Q: What does r²SCAN give for O-vacancy defect in an a-Ga-Zn-O film composition of Ga:Zn = 2:1 (atomic) (remark: a learned potential made the glass; not checked against measurements; the RPA puts such levels lower in energy)?
A: The SD of the (+2/0) CTL over sites is 0.29 eV, the spread (1σ) of the +2/0 defect transition level over sites, once any downhill hop has occurred in each charge state is 0.33 eV and the standard deviation over sites of the +2/0 transition level, both charges at one site is 0.28 eV.

Q: What does HSE give for an O vacancy filled by one H in amorphous In-Ga-Zn oxide, In:Ga:Zn atomic ratio 1:2:1 (remark: a learned potential made the glass; not checked against measurements; the RPA puts such levels lower in energy; some of its traps are shallow in r2SCAN, and may ionise in a larger cell)?
A: The SD of the (+1/-1) CTL over sites is 0.32 eV and the spread (1σ) of the +1/-1 defect transition level over sites, once any downhill hop has occurred in each charge state is 0.29 eV.

Q: What does r²SCAN give for oxygen interstitial defect in amorphous In-Ga-Zn oxide of metal composition In:Ga:Zn = 4:2:3 (remark: a learned potential made the glass; not checked against measurements, and a related check on crystals missed)?
A: The SD of the (0/-2) CTL over sites is 0.27 eV and the standard deviation of ε(0/-2) − E_VBM across sites is 0.26 eV.

Task: estimate the r²SCAN result for interstitial H in amorphous In-Ga-Zn oxide (In:Ga:Zn = 5:1:6) (remark: a learned potential made the glass; not checked against measurements; the RPA puts such levels lower in energy).
Answer: std. dev. among sites of the +1/-1 transition energy level (only hydride sites kept for q = -1) 0.15 eV